First-principles data

r²SCAN+U+rVV10 shifted to the HSE06 gap predicts that CsMnFeCl₆ (P312) has a computed excess of the optical onset over the energy gap of 0.01 eV, a direct optical absorption onset E_onset at 10 μm⁻¹ of 2.43 eV, a linear absorption coefficient (direct transitions, 589 nm) of 0.00 per μm and a limiting efficiency of a 0.5-micrometre-thick solar cell based on the direct absorption spectrum of 11.3 %.
r²SCAN+U predicts that PbCuP₂O₇ (P2₁/c) has an energy above the convex hull of 0.0 meV/atom, a crystal density of 5.28 g/cm^3 and a spin-orbit-corrected formation energy per atom of -2.061 eV per atom.
r2SCAN predicts that BaSrLa2Ir (P4/mmm) has an ε″ (interband, 3 eV) of 8.4 and an ε″ (interband, 5 eV) of 3.7.
r²SCAN + spin-orbit coupling gives ordered SrHf₀.₅Ti₀.₅O₃ (Fm3̄m) a k-linear conduction-band spin-splitting coefficient of 0.00 eV Å.
r2SCAN predicts that disodium tin trioxide (Na₂SnO₃) (C2/c) has a NN Sn–O separation of 2.10 angstrom and a NN Na–O separation of 2.28 angstrom.
r2SCAN predicts that YSc₂MgN (P4/mmm) has a N NQCC (absolute value) of 0.068 MHz and a highest nuclear quadrupole resonance frequency of nitrogen of 0.051 MHz.
r²SCAN+rVV10 gives RbAuTe (P6₃/mmc) a computed band-gap energy (incl. SOC) of 0.00 eV.
r²SCAN+rVV10 gives Ba₂GaSe₄ (P2₁/m) a ⟨q_Bader⟩(Ba) of 1.46 e, a ⟨q_Bader⟩(Ga) of 1.00 e and a ⟨q_Bader⟩(Se) of -0.98 e.
r2SCAN gives Ta₈Nb₂Pd (C2/m) (remark: metallic, and in good metals electrons carry most of the heat) a Pugh's ductility index (B/G) of 3.32, a compressional wave velocity of 4.35 km s⁻¹, a S-wave velocity VS of 2.02 km s⁻¹, a Debye sound velocity vD of 2.27 km s⁻¹, a ΘD of 259 K and a κ_min of 0.69 W/(m K).
r2SCAN gives Sr₆IrAu₂ (Pnnm) a density of states at the Fermi energy of 0.55 per eV per atom.
r²SCAN+U+rVV10 shifted to the HSE06 gap gives CrSb2F12 (P-1) a long-wavelength limit of the optical refractive index n∞ of 1.52, an ε_inf of 2.31, a real part of the complex refractive index at 589 nm of 1.55, a double refraction at long wavelengths of 0.061, a birefringence Δn at 589 nm of 0.101 and a direct optical absorption onset E_onset at 1 μm⁻¹ of 2.86 eV.
r2SCAN predicts that HoAuSn (P6₃mc) has a ⟨q_Bader⟩(Ho) of 1.62 e, a ⟨q_Bader⟩(Au) of -1.36 e and a ⟨q_Bader⟩(Sn) of -0.26 e.